DFT results

Pr₂Zr₂O₅S₂ (I4/mmm) was studied in HISS, where its net magnetic moment equals 0.4 μB/atom.